Computed values

La2Pd4AgSi3 in P-4m2, Cu substituting for Pd (site 2 of 3), 1 in 16 by r²SCAN+SOC (remark: doubtful: it includes the strain energy of another functional's geometry) => substitution energy 0.98 eV
HgCd₆Se₇ in R3m, magnesium substituting for cadmium (Mg(Cd)) (site 4 of 6), 1 of 18 replaced by HSE06 => computed widest gap near the Fermi level 1.039 eV, computed gap between filled and empty levels 1.039 eV
TaNb2, (001) film, about 10 Å thick by PBEsol => work function 3.74 eV
IrY₂Si₂, (100) surface slab, about 13 Å thick, orientation given in the ordered crystal's axes, with scandium in place of the outermost yttrium by HSE06 => density of states within about 0.2 eV of the Fermi level 0.457 states/eV per atom
distrontium stannate (Sr₂SnO₄) in P4₂/ncm by SevenNet-l3i5 (machine-learned potential) => energy of formation -2.39 eV/atom
CaRh2Ge2 in I4/mmm, neutral Ge interstitial, 25-atom cell, from the pure elements by AM05 (remark: doubtful: it includes the strain energy of another functional's geometry) => defect formation energy 3.19 eV
Cu₄Pt in I4/m, (001) surface plane, film thickness 5.5 Å by PBEsol => computed band gap 0.00 eV
Ba8As4SeS in F-43m by PET-OMat-S+D3(BJ) (machine-learned potential) => highest zone-centre vibration of the computed cell 162.0 cm⁻¹, energy of mixing from Ba4As2S and Ba4As2Se in the Fd-3m structure 0.825 meV/atom
Zr₂YN₃ in I4/mmm by HSE06 => computed band gap 0.00 eV
VPd3 in Pm-3m, (111) surface, 11.1 Å film by LDA (remark: doubtful: it includes the strain energy of another functional's geometry) => surface energy 2.16 J/m2
InPdPt in C2/m, neutral platinum vacancy (V(Pt)) (next to 4 In, 6 Pd and 2 Pt), 36-atom cell, chemical potentials of the pure elements by PBEsol => defect formation energy 0.93 eV
Ba₂SiTe₄ in P2₁/m, lanthanum substituting for barium (La(Ba)) (site 2 of 2), 1 of 8 replaced by r²SCAN => substitution energy 1.25 eV
Cr3Si-type SnMo₃, magnesium substituting for molybdenum (Mg(Mo)), 1 of 24 replaced by SOGGA => density of states within about 0.4 eV of the Fermi level 0.562 states/eV per atom
Pt₃Ir in P4/nmm, (100) surface plane, film thickness 8.2 Å by PBEsol => mean distance to the nearest neighbour 2.642 Å, distance between the film's outermost nuclei 6.664 Å, shortest distance between two atoms 2.583 Å
AlZnCu₂Sc₄ in R3̄m, neutral zinc vacancy (V(Zn)), periodic cell with 32 atoms by optB88-vdW => density of states within about 0.4 eV of the Fermi level 0.949 states/eV per atom
Cu₂NaKTe₂ in P3̄m1, antimony substituting for tellurium (Sb(Te)), 1 of 8 replaced by HSE06 (remark: doubtful) => computed widest gap near the Fermi level 1.398 eV, net spin moment of the cell 0.000 μB, largest spin moment on one atom 0.000 μB
ZnMnLa₂N in P4/mmm, neutral zinc vacancy (V(Zn)), 30-atom cell, chemical potentials of the pure elements by PBEsol => defect formation energy 0.84 eV
CuAgTeO in P4/nmm, (100) surface plane, film thickness 11.3 Å by PBEsol => work function 4.87 eV
Y₂CaO₂ in I4/mmm, (100) surface plane, film thickness 7.8 Å by PBEsol => work function 2.76 eV
Hf2RuSi2 in C2/m, Co substituting for Ru, 1 in 6 by PBEsol => density of states within about 0.4 eV of the Fermi level 0.506 states/eV per atom
PdCo₆Fe in P3m1, (112̄0) surface plane, film thickness 5.0 Å by EAM (force field) => surface energy 2.06 J/m2
AgSc₃CdMg in I4/mmm by r²SCAN => volume 21.5 Å³/atom
In₅NiY₃ in P6̄2m, (101̄0) surface plane, film thickness 12.8 Å by HSEsol => density of states within about 0.2 eV of the Fermi level 0.390 states/eV per atom
SnBaS₃ in Pnma, (001) surface plane, film thickness 21.8 Å by r²SCAN+D3(BJ) => ionization energy 4.93 eV